{"formula": "ZnSiPSb", "sg": "Cc", "case": "(001) in-plane biaxial strain of -0.75%", "xc": "r2SCAN+D3(BJ)-ATM", "theoretical VBM–CBM gap [eV]": 1.16}